Formula  Space group  Method  Electronic part of the relative permittivity from the PBEsol functional
SbBr3  R-3  PBEsol, on the structure from HSE06+D3  4.75